Calculated properties

## TlSe-type In0.5Ga0.5Te (I4/mcm)
r2SCAN+rVV10 results
plasmonic quality factor −ε1/ε2 at 1064 nm: 0.00
power reflection coefficient at 1064 nm: 39 %
luminous transmittance in daylight (10 nm film): 24 %
variation of reflectance R with polarisation at 1064 nm: 1 points

## RbC4H (R-3m)
r2SCAN+rVV10 results
plasmonic quality factor −ε1/ε2 at 1064 nm: 0.00
power reflection coefficient at 1064 nm: 16 %
luminous transmittance in daylight (10 nm film): 80 %
variation of reflectance R with polarisation at 1064 nm: 15 points